[PBEsol] Sc3Ru2Co (C2/m), molybdenum on the ruthenium site, 1 in 8: substitutional energy = 2.0 eV
[r2SCAN] AgCd2InS4 (I-42m), lead on the indium site, 1 in 5: substitutional energy = 1.6 eV
[r2SCAN] YSc4In3N8 (C2/m), oxygen on the nitrogen site (next to 2 In, 2 Sc and 2 Y), 1 in 16: substitutional energy = -2.5 eV
[PBEsol] MgLaAgIn (F-43m), Pb substituting for In, 1 in 8: substitutional energy = 0.1 eV
[r2SCAN] SrZn5 (P6/mmm), copper on the zinc site (6-fold site), 1 in 30: substitutional energy = 0.2 eV
[HSE06] powellite (CaMoO4), tin on the calcium site, 1 in 4: substitutional energy = 5.3 eV
[HSE06] Ni4Al (C2/m), Sn substituting for Al, 1 in 6: substitutional energy = 1.0 eV
[rVV10] Hf4SSe6Te (P3m1), arsenic on the selenium site (site 6 of 6), 1 in 24: substitutional energy = 1.8 eV